{"compound": "Al3Hf", "space_group": "I4/mmm", "system": "0.2 at.% excess Al, D022 structure", "method": "r2SCAN + transition-state theory with r2SCAN vibrations", "remark": "this method missed its lab check on diffusion in compounds; a lower path may exist", "activation energy for net-transport (non-tracer) diffusion of whole formula units along the c axis at 300 °C [eV]": 4.92, "log10[D_f.u. (cm² s⁻¹)] for net mass transport, not tracer diffusion, at 100 °C, ∥ c": -67.5, "log10[D_f.u. (cm² s⁻¹)] for net mass transport, not tracer diffusion, at 300 °C, ∥ c": -44.4, "log10[D_f.u. (cm² s⁻¹)] for net mass transport, not tracer diffusion, at 400 °C, ∥ c": -37.9, "pre-exponential factor of the net-transport (non-tracer) diffusion coefficient of whole formula units along the c axis [cm²/s]": 0.08, "ΔV* of the net-transport diffusivity of whole formula units (not tracer), along c [atomic volumes]": 1.17}